With r2SCAN+rVV10, we obtain for IrRh2Te3 (space group P6_3/mmc) a calculated density of 10.86 g/cc, a ΔE vs. competing phases of 156 meV/atom, a crystal binding energy relative to isolated atoms of 4.63 eV atom⁻¹ and a DOS at the Fermi level of 0.58 per eV per atom.

Calculations on a K6O(11-20) slab (space group P6_3/m) with r2SCAN (remark: perhaps lowered by a distortion) yield a surface energy of 0.1 J m⁻².

With HSE06, we obtain for CaGeTe2 (space group Pm) a theoretical direct gap E_g^dir of 1.39 eV.

With Boltzmann equation in r2SCAN+U, we obtain for Cr4CoBeO8 (space group F-43m) (temperature: 300) (remark: without scattering by spins) a mean phonon thermal conductivity κ_ph at 300 K calculated using r2SCAN with a Hubbard U correction of 21.2 W/m-K, a lattice thermal conductivity along the least conductive direction at 300 K (BTE, r2SCAN+U) of 21.21 W/m-K and a κ_L,max/κ_L,min at 300 K from the r²SCAN+U phonon BTE of 1.00.

With r2SCAN+rVV10, we obtain for GaGeAsSe (space group P6_3mc) a ΔH_f of -0.4 eV atom⁻¹.

Calculations on yttrium titanium tantalum oxide (space group Cm) with r2SCANh yield a V/N of 13 Å³/atom.

Calculations on AlGaIn2SiTe4 (space group P1) with r2SCAN's bands fitted to HSE06's (with spin-orbit coupling) yield a HSE06+SOC band gap of the bands used of 1.71 eV.

With r2SCAN+U+rVV10, with HSE06's ε∞, we obtain for rhombohedral BFO (space group R3c) a static ε_r of 44. In the lab, BiFeO3 (R3c) shows a static permittivity of 40 (300 K, at 9.4 GHz).

With HSE06, we obtain for Sb2Te2S (space group R3m) a theoretical direct gap E_g^dir of 0.89 eV.

Calculations on Mn5Fe2H13 (space group R3) with r2SCAN yield a total magnetic moment per atom of 0.0 μB/atom.

Calculations on an ordered Ba0.5Sr0.5AgO2(103) slab (space group P4/mmm) with r2SCAN yield a surface energy of 0.9 J m⁻².

With r2SCAN, we obtain for a MoNb2Se(001) slab (space group P4/nmm) a vacuum work function of 3.9 eV.

Calculations on a rutile niobium(IV) oxide(110) slab with r2SCAN yield a vacuum work function of 3.9 eV.

Calculations on Ta5Re4Ni (space group P4/m) with r2SCAN yield a ΔH_f of -0.4 eV atom⁻¹.

Calculations on delafossite AgAlO2 (space group R-3m) with HSE06 yield a ΔH_f of -2.0 eV atom⁻¹.

With r2SCAN+rVV10, we obtain for Mg3GeSb4B4F34 (space group R3) a bulk modulus B of 32 GPa.

With r2SCAN, we obtain for a Bi3BaO4SeI(001) slab (space group Pm) (another cut) (remark: may be polar) a surface energy of 0.8 J m⁻².

With r2SCAN, we obtain for Au7InGa3Rh3O14 (space group P63) a calculated density of 10.46 g/cc, a ΔE vs. competing phases of 30 meV/atom and a crystal binding energy relative to isolated atoms of 4.27 eV atom⁻¹.

With r2SCAN+rVV10, we obtain for an Ir2PtCs2Te6(0001) slab (space group P-31m) an ionisation energy of 1.3 eV.

Calculations on D024 Pt3Zr with r2SCAN+rVV10 yield a shear modulus μ of 113 GPa and an E of 296 GPa.

Calculations on GaGeAs (space group P3m1) with r2SCAN+rVV10 yield a V/N of 23 Å³/atom.

Calculations on Al14Zn3Ta2Si (space group P4/mmm) with r2SCAN yield a ratio of the second-largest to the largest principal plasma energy of 1, a solar absorptance of a flat surface of 21 %, a T_vis (daylight, 10 nm thick film) of 11 %, a plasmonic quality factor −ε_1/ε_2 at 633 nm of 0.97, a R at 633 nm of 80 % and a reflectance difference between polarizations at 633 nm of 0 points.

Calculations on CaAlAsO4 (space group Ccc2) with r2SCAN yield a bulk modulus B of 77 GPa.

With r2SCANh, we obtain for Lu2Pb4O7 (space group Iba2) a theoretical direct gap E_g^dir of 3.55 eV, a bandgap calculated with spin–orbit coupling (SOC) of 3.45 eV, a calculated density of 8.78 g/cc and a ΔE vs. competing phases of 44 meV/atom.

Calculations on LaTl3S3 (space group P2_1/m) with DD-RSH-CAM with spin-orbit coupling yield a theoretical band gap E_g of 2.0 eV.

With r2SCAN, we obtain for a NiCo3Si4(11-20) slab (space group R3) (no spin) a surface energy of 1.8 J m⁻².

Calculations on TaFeCa2O6 (space group R3) with r2SCAN+U+rVV10 yield a theoretical band gap E_g of 2.9 eV.

Calculations on dimolybdenum boride (space group Fddd) with r2SCAN yield a ΔH_f of -0.3 eV atom⁻¹. Measurements on Mo2B (I4/mcm) find a formation enthalpy of -25.5 kcal/mol, or -0.369 eV/atom (298 K).

Calculations on Al2GaZn4Au3Li10As10 (space group C2) with HSE06 yield a ΔH_f of -0.6 eV atom⁻¹.

With an independent-particle absorption spectrum (r2SCAN+rVV10, shifted to HSE06's gap), we obtain for Ba3Ti3O12B2 (space group P-62m) a theoretical energy of the absorption threshold above the fundamental gap of 0.46 eV, a Δn at 589 nm of 0.154 and a real refractive index (589 nm) of 2.11.

Calculations on VMgO2 (space group P4/mmm) (temperature: 300) with r2SCAN+U yield a four-phonon contribution to the total scattering rate of heat-carrying phonons at 300 K (BTE, r2SCAN+U) of 10.0 % and a thermal-conductivity-weighted median phonon mean free path Λ_50 at 300 K (Boltzmann transport, r2SCAN with Hubbard U) of 39.2 nm.

Calculations on LiMgAlF6 (space group P312) (temperature: 300) with Boltzmann equation in PET-MAD, on a structure that the potential relaxed and DFT didn't yield a proportion of lattice thermal conductivity due to interband phonon tunnelling at 300 K (Boltzmann transport, machine-learned interatomic potential) of 6.00 %, a fraction of the scattering of heat-carrying phonons arising from four-phonon (4ph) processes at 300 K in a Boltzmann transport calculation with a machine learning interatomic potential (MLIP) of 5.0 %, a Λ_50 at 300 K (phonon BTE, MLIP) of 17.8 nm, a lattice thermal conductivity κ_a at 300 K (Boltzmann transport, ML potential) of 8.04 W/m-K, a κ_L along b at 300 K (BTE, MLIP) of 8.04 W/m-K and a c-axis lattice thermal conductivity at 300 K from the Boltzmann transport equation with a machine-learned potential of 8.40 W/m-K.